Computed values

CrSe2 (space group #227) by rev-vdW-DF2 → E_f -0.41 eV/atom
IrPt (space group #166), -1.5% biaxial strain in the (10-10) plane by r2SCAN meta-GGA → calculated bandgap 0.00 eV
4H-Ag (space group #194) by PBE+D3(BJ) → DOS near EF (about ±0.2 eV) 0.271 states/eV per atom, mean Fermi velocity ⟨vF⟩ 13.68 10⁵ m/s
Ti2CS2 (space group #139) by r2SCAN meta-GGA → DOS near EF (about ±0.2 eV) 0.235 states/eV per atom
AlBN2 (space group #156) by DFT-LDA → direction-averaged hole mass mh (harmonic mean) 0.857 m_0
SnSi2O6 (space group C2) by DFT (PBE) → calculated minimum vertical band gap 3.616 eV
Sr2ZrFeO6 (space group Fm-3m) by DFT (PBE) → cell parameter a 7.933 Å, density 5.566 g/cm3, mean NN distance 2.093 Å, shortest bond length from O to its first coordination sphere 1.892 Å, maximum first-shell bond length around oxygen 2.075 Å
SnWO5 (space group Pm), +1.2% uniaxial strain along [001] by DFT (PBEsol) → cell parameter a 3.791 Å, lattice constant b 3.782 Å, c lattice constant 6.811 Å, density 6.589 g/cm3, mean NN distance 1.897 Å, shortest bond length from O to its first coordination sphere 1.797 Å
BaSrZrNbO6 (space group #99), +1.2% biaxial strain in the (100) plane by DFT (PBE) → cell volume per atom 14.6 A^3/atom
PtNi3Al4 (space group #6), +3% uniaxial strain along [010] by SCAN → DOS near EF (about ±0.2 eV) 0.355 states/eV per atom
Ta3S4 (space group #12) by DFT (PBE) → cell parameter a 13.58 Å, lattice constant b 3.244 Å, c lattice constant 6.078 Å, density 9.092 g/cm3, mean NN distance 2.482 Å, lattice parameter β (conventional cell) 113.8 degrees
NbMoO5 (space group #38) by LAK → DOS near EF (about ±0.2 eV) 0.115 states/eV per atom, electron spin polarization in an energy window around EF 76.66 %, largest single-site spin moment (m_max) 0.950 μ_B